DFT results

Within DD-r²SCAN, W_Ge in rutile GeO₂ (ground-state configuration in each charge state) (remark: not checked against measurements) is found to have a relaxation volume (charge +1, Fermi level at the valence band top) of 5.9 Å³ and a relaxation volume (charge +1, Fermi level at the conduction band bottom) of 14.2 Å³.
Au grown pseudomorphically on the clean TaC(100) surface was studied in r²SCAN+rVV10, where its biaxial misfit strain (positive if stretched) (against its own fcc (100)) equals 8.6 % and its biaxial misfit strain (positive if stretched) (against bcc (100) at the same volume per atom) equals -3.2 %.
CH₂CHC* + O* -> CH₂CC* + OH* on Ir (211) was studied in optB88-vdW//rev-vdW-DF2 (remark: not checked against measurements), where its reaction energy (each species adsorbed separately) equals -0.05 eV.
Within LAK on r²SCAN geometries, an O atom (neighbours Ga at 1.86 Å (which has 3 O), Ga at 1.90 Å (5 O), Ga at 1.90 Å (4 O); 2.12 Å from the defect) at an O vacancy (charge +1; the missing O was bonded to 3 Ga; nearest metals Ga at 1.6 Å, Ga at 1.8 Å, Ga at 2.4 Å, Ga at 3.6 Å and Ga at 3.7 Å) in amorphous 1:4:1 indium-gallium-zinc oxide (remark: not checked against measurements; a learned potential made the glass; this form is never the stable one in HSE06) is found to have an isotropic ¹⁷O hyperfine coupling of -72.3 MHz, a principal ¹⁷O hyperfine value (smallest in size) of -61.3 MHz, a principal ¹⁷O hyperfine value (middle in size) of -61.7 MHz and a principal ¹⁷O hyperfine value (largest in size) of -94.0 MHz.
the Si adatom on Si-terminated B20 RhSi(110) (ideal cut, lowest-energy termination) was studied in r²SCAN + transition-state theory with r²SCAN vibrations (remark: this method missed its lab check on pure metals' adatoms), where its log10 of the defect's own diffusion coefficient in cm²/s at 300 °C (along [001]) equals -8.2, its log10 of the surface mass-transport diffusivity δD in cm³/s at 100 °C (along [001], stoichiometric crystal) equals -29.6, its log10 of the surface mass-transport diffusivity δD in cm³/s at 300 °C (along [001], stoichiometric crystal) equals -22.3 and its log10 of the surface mass-transport diffusivity δD in cm³/s at 400 °C (along [001], stoichiometric crystal) equals -20.3.
the gas-phase reaction As(OEt)3 → As(OH)(OEt)2 + C2H4 was studied in transition-state theory on PBE0-D3(BJ) (remark: not checked against measurements), where its log10 of the high-pressure rate constant in s⁻¹ (200 °C) equals -14.1, its log10 of the high-pressure rate constant in s⁻¹ (300 °C) equals -9.3 and its log10 of the high-pressure rate constant in s⁻¹ (400 °C) equals -5.9.
Within rev-vdW-DF2, the CH₃C(O)NC adsorbate on Ru(10-15) is found to have a shortest bond from adsorbate C to surface Ru of 2.06 Å, a shortest bond from adsorbate N to surface Ru of 2.29 Å, a shortest bond from adsorbate O to surface Ru of 2.10 Å, a longest C-N bond length within the adsorbate of 1.40 Å, a C-C bond length within the adsorbate of 1.49 Å and a C-H bond length within the adsorbate of 1.10 Å.
an O vacancy with added S near the interface of amorphous Al2O3 on amorphous InGaZnO4 (1.5 Å into the amorphous InGaZnO4 from interface 1) was studied in hybrid DFT (HSE06) (remark: one site in one model; a nearby site is lower; a lower state of another sort isn't counted; a lower structure may be missing; not checked against measurements), where its passivation reaction energy (negative if exothermic) exchanging atoms with orthorhombic S8 (Fermi level at mid-gap of amorphous InGaZnO4) equals -0.05 eV and its passivation reaction energy (negative if exothermic) from H2S, releasing H2 (Fermi level at mid-gap of amorphous InGaZnO4) equals 0.37 eV.
Within rev-vdW-DF2 on r²SCAN+rVV10 geometries, single Cs atom on S-deficient freestanding monolayer 1H-MoS₂, two neighbouring S atoms removed from the top surface (remark: the same calculation in r2SCAN+rVV10 missed its lab check) is found to have a binding energy (at its deepest site, against the free atom, positive if bound) of 2.95 eV, an energy relative to the free atom (at the transition state for passing through) of 8.68 eV, an energy relative to an adatom on the pristine sheet (at its deepest site) of -1.11 eV and an energy relative to an adatom on the pristine sheet (at the transition state for passing through) of 10.53 eV.
Within PBE0-D3(BJ)/SMD//B3LYP-D4, the breaking of the Si-N bond of the SiN_x model cluster Si(NH₂)₂(OH)-NH₂ by the HF/H₃O⁺ pair in water (associative reaction path, 1 M etchant as a preformed complex, 3 added explicit waters) (remark: this method missed its lab check) is found to have a Gibbs energy of the reactant complex relative to the separated reactants (25 °C) of -41.3 kJ/mol, a Gibbs energy of the first transition state relative to the separated reactants (Si-F forms, 25 °C) of -22.6 kJ/mol, a Gibbs energy of the intermediate relative to the separated reactants (adduct, 25 °C) of -122.8 kJ/mol, a Gibbs energy of the second transition state relative to the separated reactants (Si-N breaks, 25 °C) of -72.4 kJ/mol and a Gibbs energy of the product complex relative to the separated reactants (25 °C) of -172.4 kJ/mol.
The recoil ejection of TiO from the surface of initially bare TiN(100), then modified (N replaced by 2 O: 2.8 per nm²) (kick along the outward normal to the group TiO as a whole, which has 3 Ti-N and 2 Ti-O bonds to the surface and whose Ti lies 1.64 Å below the highest atom, 0.71 nm² cell at 0 K) was studied in DFT (r2SCAN), where its mean length of its Ti-N bonds to the surface (before the kick) equals 2.31 Å, its mean length of its Ti-O bonds to the surface (before the kick) equals 2.17 Å, its Ti-O bond length within the group (before the kick) equals 1.64 Å, its total Bader charge of the group (before the kick) equals 1.10 e, its Bader charge of the kicked Ti (before the kick) equals 1.99 e and its mean Bader charge of the N bonded to it (before the kick) equals -1.71 e.
Within DD-PBE0 on HSE06 geometries, the V_C-Ge_Si complex in 4H-SiC (4H polytype, charge -1, spin 1/2, on the hexagonal site of C and the hexagonal site of Si, about C1 symmetry, nucleus: Si with 3 C at 1.91 to 2.02 Å and 1 Si at 2.56 Å, 2.96 Å from the atom with the most spin) (remark: the isotropic part lacks core polarization) is found to have an isotropic ²⁹Si hyperfine coupling a of 12.1 MHz and an axial ²⁹Si hyperfine coupling b (A∥ = a + 2b) of -2.00 MHz.
the decomposition of surface-bound HCOO to surface-bound HCO and oxygen adatom on Rh(111) was studied in harmonic transition-state theory on rev-vdW-DF2 (remark: this method missed its lab check on barriers), where its log10 of the forward rate constant in s⁻¹ (200 °C) equals 0.7, its log10 of the forward rate constant in s⁻¹ (300 °C) equals 2.8, its log10 of the forward rate constant in s⁻¹ (400 °C) equals 4.2 and its log10 of the backward rate constant in s⁻¹ (300 °C, per site at unit coverages) equals 5.1.
the gas-phase reaction TiCp(NMe2)3 + SiH4 → TiCpH(NMe2)2 + SiH3(NMe2) was studied in transition-state theory on ωB97M(2)//PBE0-D3(BJ) (remark: not checked against measurements; a lower saddle may have been missed), where its log10 of the rate per molecule in s⁻¹ under 100 Pa of the co-reactant (200 °C) equals -8.4, its log10 of the rate per molecule in s⁻¹ under 100 Pa of the co-reactant (300 °C) equals -6.8 and its log10 of the rate per molecule in s⁻¹ under 100 Pa of the co-reactant (400 °C) equals -5.6.
the reaction CH3C(CH2)CH3* → CH3C(CH)CH3* + H* on W(110) was studied in rev-vdW-DF2 (remark: not checked against measurements), where its reaction energy (each species adsorbed separately) equals -0.49 eV.
Within PBEsol on r²SCAN+rVV10 geometries, a vacuum-separated HfO₂ (010) slab containing 6 cation planes and constructed from the non-centrosymmetric orthorhombic structure (space group Pca2_1) (polar c axis, coverage of 2 H₂O per 26 Å² on each face) (remark: not checked against measurements) is found to have an energy relative to the bulk monoclinic (P21/c) phase and free H2O at 0 K of 5.7 meV per cation and an energy of the crystal that it was cut from relative to the bulk monoclinic (P21/c) phase of 60.0 meV per cation.